[r²SCAN+rVV10] tetragonal PtPd4InGe (P4/mmm, tetragonal), neutral palladium antisite on the germanium site, 28-atom supercell, referenced to the pure elements: defect formation energy = 3.63 eV
[LAK] ScIn2AlN4 (P3m1), neutral In interstitial, 32-atom cell: theoretical widest gap near the Fermi level = 0.694 eV, theoretical gap between filled and empty levels = 0.000 eV
[DFT-r2SCAN] TiPd4 (I4/m), (110) surface, 8.7 Å film: work function = 4.38 eV
[DFT-PBEsol] tetragonal Cu2CoBr4(101) (I-42m, tetragonal), 4.9 Å thin film: electron affinity = 4.77 eV